Co<sub>3</sub>Pt<sub>4</sub>Cu (P4/mmm), (110) surface plane, d<sub>slab</sub> = 3.8 Å / MACE-MPA-0 (machine-learned potential) / surface energy 1.98 J m-2
Sr<sub>2</sub>ZnAl<sub>3</sub> (Cm), (010) surface plane, d<sub>slab</sub> = 9.4 Å / PET-OMat-S (machine-learned potential) / surface energy 0.74 J m-2
RuRh<sub>2</sub>Ga<sub>3</sub> (P4/mmm), (110) surface plane, d<sub>slab</sub> = 8.5 Å / DFT-PBEsol / surface energy 1.80 J m-2
VMo (Pmmn), (010) surface plane, d<sub>slab</sub> = 13.0 Å / r2SCAN+SOC (remark: doubtful: it includes the strain energy of another functional's geometry) / surface energy 2.91 J m-2
NbRu<sub>5</sub>Al<sub>4</sub> (P4/mmm), (110) surface plane, d<sub>slab</sub> = 8.6 Å / PET-OMAD-S (machine-learned potential) / surface energy 2.38 J m-2
Sr4Sb2O (I4mm), (100) surface, 7.4 Å film / DFT-r2SCAN / surface energy 0.85 J m-2
La<sub>3</sub>Sb (Pm-3m), (311) surface plane, d<sub>slab</sub> = 8.9 Å / DFT-HSE06 (remark: doubtful: it includes the strain energy of another functional's geometry) / surface energy 0.81 J m-2
Nb<sub>3</sub>N<sub>2</sub> (R-3c), (0001) surface plane, d<sub>slab</sub> = 10.3 Å / HISS (remark: doubtful: it includes the strain energy of another functional's geometry) / surface energy 2.80 J m-2
ZrCoGe (P4/nmm), (100) surface plane, d<sub>slab</sub> = 13.3 Å / DFT (LDA) (remark: doubtful: it includes the strain energy of another functional's geometry) / surface energy 2.32 J m-2
Nb<sub>2</sub>MnPd (P4/mmm), (110) surface plane, d<sub>slab</sub> = 4.1 Å / DFT-HSE06 (remark: doubtful: it includes the strain energy of another functional's geometry) / surface energy 2.32 J m-2
HfAuIn (I4/mmm), (110) surface plane, d<sub>slab</sub> = 4.8 Å / r2SCAN+SOC (remark: doubtful: it includes the strain energy of another functional's geometry) / surface energy 1.22 J m-2
PdZn<sub>5</sub> (P-62m), (10-10) surface plane, d<sub>slab</sub> = 8.2 Å / DFT-r2SCAN / surface energy 1.03 J m-2